First-principles data

Within HSE06 on r2SCAN+rVV10 geometries, the 180° DW on (21-30) in wurtzite-type GaN (IDB*-type boundary kinked every 2½ cells, advancing by displacement of its kinks) (remark: not checked against measurements; small changes of the gap are unreliable) is found to have a calculated band-gap energy (of a single domain, on the supercell's k-mesh) of 3.2 eV, a calculated band-gap energy (with the walls, on the supercell's k-mesh) of 3.2 eV, a valence band maximum referenced to the monodomain VBM of 0.02 eV and a ΔEc relative to a single domain of 0.03 eV.
the surface reaction SiI3_ads → SiI2_ads + I_ads on C54-type TiSi2(131) terminated by both Si and Ti atoms (axis convention a < b < c) was studied in RPBE//rev-vdW-DF2 (remark: not checked against measurements), where its ΔE_rxn (species adsorbed separately) equals -0.53 eV.
An O atom (bonded to 2 Si at 1.60 to 1.62 Å with an angle of 116°; 2.6 Å from the defect's centre; 4.1 Å into the amorphous Si2N2O from the interface) at a Si dangling bond (backed by two N and one O) with added OH (charge 0; 3.9 Å into the amorphous Si2N2O from the interface) in a stack of Si2N2O on Si(001) was studied in PBEsol ΔSCF on HSE06 geometries (remark: atoms' shifts narrowly missed their lab check; one small model of the interface), where its change in the same atom's O 1s binding energy on introducing the defect equals 0.40 eV, its contribution of initial-state effects to the oxygen 1s XPS shift compared with the same atom without the defect equals 0.41 eV and its screening part of the defect-induced O 1s core-level shift (same atom, with vs. without the defect) equals -0.01 eV.
AlH2I(a) → AlH2(a) + I(a) on IrAl(110)-Al/Ir was studied in optB88-vdW//rev-vdW-DF2 (remark: this method puts whole depositions too far uphill; a bond is so stretched that an adsorbate may be little more than its pieces), where its ΔE_rxn (species adsorbed separately) equals 0.02 eV.